First-principles data

Crystal	Space group	Case	Method	Remark	Result
beta-silicon nitride	-	defect pair of Si-site Mg and interstitial H, charge 0, Cs symmetry, local vibrational mode: the highest of 3 found about its light atoms, mainly a stretch of N-H	RPBE at r2SCAN's lattice	-	harm. freq. 3266 cm⁻¹
diamond cubic Si	Fd-3m	Pt on Si's site next to interstitial O, charge +1, Cs symmetry, local vibrational mode: the highest of 2, an asymmetric Si-O-Si stretch	PBEsol at r2SCAN's lattice	-	harmonic frequency calculated in the 64-atom host supercell with one k-point 1087 cm⁻¹
hydroxylated (101) face of α-cristobalite SiO2 with 4.9 OH nm⁻² present as single silanols	-	band of the antisymmetric deformation of CH3 bonded to C (mixed with the antisymmetric deformation of CH3 bonded to O; 2 modes per cell) at the reacting site after the step O-H* + Si(nPr)(OMe)3 → O-Si(nPr)(OMe)2* + MeOH, 1.6 nm² cell	rev-vdW-DF2	such values missed their lab check in r2SCAN+rVV10; the product may have lower forms	ω_harm (intensity-weighted mean) 1437 cm⁻¹